Simulation summary

Formula & Symmetry & Method & Remark & Formation energy [eV per atom] & observed \\
\hline
PdAg3Sn4 & P2/m & r2SCAN+rVV10 & doubtful: it includes the strain energy of another functional's geometry & -0.1 & - \\
Ti2HfCN2 & P3m1, trigonal & vdW-DF2 & - & -1.6 & - \\
ScPtZn & Cmcm & PET-OMat-S (machine-learned potential) & - & -0.9 & - \\
Ga2SeS & P3m1 & DFT (LDA) & - & -0.6 & - \\
Ir6PbGe & P-6m2, hexagonal & optB88-vdW & doubtful: it includes the strain energy of another functional's geometry & 0.4 & - \\
In3AlP4 & I212121, orthorhombic & DFT-PBEsol & - & -0.3 & - \\
AuInSe2 & P3m1 & DFT-PBE & - & -0.3 & - \\
YIn3Al2N6 & Cm, monoclinic & rev-vdW-DF2 & - & -0.8 & - \\
TiZr3O8 & P2/m, monoclinic & MACE-MPA-0 (machine-learned potential) & - & -3.4 & - \\
MnP-type PdSi & Pnma & DFT (LDA) & - & -0.6 & formation enthalpy -57.8 kJ/mol \\
SnGeSiO6 & P2, monoclinic & MACE-MPA-0 (machine-learned potential) & - & -2.0 & - \\
AuAgTe4 & P2/c, monoclinic & DFT-PBEsol & doubtful: it includes the strain energy of another functional's geometry & 0.0 & - \\
Sr3Zr2HfO9 & P4/mmm & SevenNet-l3i5 (machine-learned potential) & - & -3.2 & - \\
Tl3AsSe3 & R3m & DFT-PBE & - & -0.3 & - \\
Si2CGe & P3m1, trigonal & SevenNet-0 (machine-learned potential) & doubtful: it relaxed to a cell whose proportions differ from the given one's by over 8% & 0.2 & - \\
Y3Sc2BN6 & P3m1, trigonal & DFT-r2SCAN & - & -1.4 & - \\
ZrMoN2 & P-3m1, trigonal & optB86b-vdW & doubtful: it includes the strain energy of another functional's geometry & -1.1 & - \\
La3AlC & Pm-3m & PET-MAD-S 1.6 (machine-learned potential) & - & -0.3 & - \\
Li2HgSn & F-43m, cubic & PW91 & - & -0.3 & - \\
FeAuGa2 & P4/mmm, tetragonal & SCAN & doubtful: it includes the strain energy of another functional's geometry & 0.0 & - \\
Cs2CoZn2O4 & C2/c, monoclinic & PBE+U & - & -1.5 & - \\
In4GaAl2Sb7 & R3m, rhombohedral & DFT-PBE & - & -0.1 & - \\
zinc tin trioxide (ZnSnO3) & R32, rhombohedral & DFT-PBEsol & doubtful: it includes the strain energy of another functional's geometry & -1.6 & - \\
Pb2TlNbO6 & Amm2 & DFT-PBEsol & - & -1.6 & - \\